DFT results

CoRuS4 [P21/c] by r2SCAN → bulk modulus B 141 GPa
Nb₃Ti₅ [P4/mmm, no. 123] by r2SCAN → bulk modulus B 112 GPa
Ti₂Si₂O₇ [C2/m, no. 12] by PBEsol → bulk modulus B 174 GPa
Pd7Tl [Fm-3m] by r2SCAN → bulk modulus B 167 GPa